DFT results

r2SCAN gives a random substitutional alloy of RhAl1−xInx (x = 0.267) (#221) a ΔE_mix of 55.9 meV atom⁻¹, an Ω (regular solution model) of 0.572 eV per shared site, a ρ_calc of 9.01 g cm⁻³ and an excess volume relative to Vegard's law of 0.8 %.

r2SCAN+rVV10 gives a random substitutional alloy of AgInxAl1−xTe2 (x = 0.75) (#122) a ΔE_mix of 2.0 meV atom⁻¹, an Ω (regular solution model) of 0.042 eV per shared site, a ρ_calc of 5.80 g cm⁻³ and an excess volume relative to Vegard's law of 0.0 %.

r2SCAN predicts that a random substitutional alloy of ScxV1−xNi2Sn (x = 0.5) (#225) has a ΔE_mix of -18.4 meV atom⁻¹, an Ω (regular solution model) of -0.295 eV per shared site, a total spin moment per atom of 0.00 Bohr magnetons per atom, a ρ_calc of 8.25 g cm⁻³ and an excess volume relative to Vegard's law of 0.1 %.

r2SCAN+rVV10 predicts that a random substitutional alloy of AgIn(Te1−xSex)2 (x = 0.1) (#122) has a ΔE_mix of 3.2 meV atom⁻¹, an Ω (regular solution model) of 0.071 eV per shared site, a ρ_calc of 5.92 g cm⁻³ and an excess volume relative to Vegard's law of -0.1 %.

r2SCAN+U gives a random substitutional alloy of CoxZn1−xPtF6 (x = 0.75) (#148) a ΔE_mix of 0.1 meV atom⁻¹, an Ω (regular solution model) of 0.003 eV per shared site, a total spin moment per atom of 0.28 Bohr magnetons per atom, a ρ_calc of 6.22 g cm⁻³ and an excess volume relative to Vegard's law of 0.0 %.

r2SCAN+rVV10 predicts that a random alloy of WS1.273Te0.727 (R3m) has a ΔE_mix of 29.7 meV atom⁻¹, an Ω (regular solution model) of 0.193 eV per shared site, a ρ_calc of 8.15 g cm⁻³ and an excess volume relative to Vegard's law of 4.1 %.

r2SCAN gives a random alloy of Al0.923B0.077P (F-43m) a ΔE_mix of 51.7 meV atom⁻¹, an Ω (regular solution model) of 1.457 eV per shared site, a ρ_calc of 2.38 g cm⁻³ and an excess volume relative to Vegard's law of 0.1 %.

r2SCAN gives a random substitutional alloy of CuInxSc1−xO2 (x = 0.1) (#166) a ΔE_mix of 5.4 meV atom⁻¹, an Ω (regular solution model) of 0.241 eV per shared site, a ρ_calc of 4.78 g cm⁻³ and an excess volume relative to Vegard's law of 0.1 %.

r2SCAN predicts that a random alloy of Pt0.5Ni0.5Ge (Pnma) has a ΔE_mix of 7.4 meV atom⁻¹, an Ω (regular solution model) of 0.059 eV per shared site, a ρ_calc of 11.09 g cm⁻³ and an excess volume relative to Vegard's law of 0.9 %.

r2SCAN predicts that a random substitutional alloy of ZnSnxSi1−xP2 (x = 0.25) (#122) has a ΔE_mix of 12.2 meV atom⁻¹, an Ω (regular solution model) of 0.260 eV per shared site, a ρ_calc of 3.73 g cm⁻³ and an excess volume relative to Vegard's law of 0.0 %.

r2SCAN+U gives a random substitutional alloy of CaNixFe1−xSi2O6 (x = 0.75) (#15) a ΔE_mix of 0.9 meV atom⁻¹, an Ω (regular solution model) of 0.048 eV per shared site, a ρ_calc of 3.77 g cm⁻³ and an excess volume relative to Vegard's law of 0.0 %.

r2SCAN predicts that a random substitutional alloy of Sc0.25Y0.75B12 (#225) has a ΔE_mix of 0.6 meV atom⁻¹, an Ω (regular solution model) of 0.042 eV per shared site, a ρ_calc of 3.31 g cm⁻³ and an excess volume relative to Vegard's law of 0.0 %.

r2SCAN+rVV10 predicts that a random substitutional alloy of LaSb1−xPx (x = 0.244) (#225) has a ΔE_mix of 32.3 meV atom⁻¹, an Ω (regular solution model) of 0.350 eV per shared site, a ρ_calc of 6.00 g cm⁻³ and an excess volume relative to Vegard's law of 0.1 %.

r2SCAN predicts that a random alloy of BeS0.892Se0.108 (F-43m) has a ΔE_mix of 5.4 meV atom⁻¹, an Ω (regular solution model) of 0.111 eV per shared site, a ρ_calc of 2.60 g cm⁻³ and an excess volume relative to Vegard's law of 0.0 %.

r2SCAN gives a random substitutional alloy of CoxRh1−xAl (x = 0.5) (#221) a ΔE_mix of 19.8 meV atom⁻¹, an Ω (regular solution model) of 0.159 eV per shared site, a ρ_calc of 7.22 g cm⁻³ and an excess volume relative to Vegard's law of 1.2 %.

r2SCAN+U predicts that a random substitutional alloy of FexAl1−xF3 (x = 0.25) (#167) has a ΔE_mix of 11.3 meV atom⁻¹, an Ω (regular solution model) of 0.241 eV per shared site, a total spin moment per atom of 0.00 Bohr magnetons per atom, a ρ_calc of 3.39 g cm⁻³ and an excess volume relative to Vegard's law of -0.6 %.